A C atom (bonded to 3 H and N; one of 6 alike) of intact adsorbed SiH(NMe2)3 on bare monoclinic HfO2(-111) (coverage 0.76 per nm²) was studied in PBEsol ΔSCF on r²SCAN+rVV10 geometries (remark: not checked against measurements), where its C 1s core-electron binding energy shift (ΔCEBE) from C attached to 3 H and one N in gaseous (Me2N)3SiH equals -0.37 eV.
A C atom (bonded to N and 3 C; one of 2 alike) of intact adsorbed Mo(NtBu)2(NMe2)2 on pristine molybdenum (110) substrate (coverage 0.65 per nm²) was studied in PBEsol ΔSCF on r²SCAN+rVV10 geometries (remark: not checked against measurements; at best metastable, as a reacted form is lower), where its core-level C 1s binding-energy shift (relative to C bonded to N and 3 C in gaseous Mo(NtBu)2(NMe2)2, after adding the adsorbate-free surface's work function) equals -0.26 eV.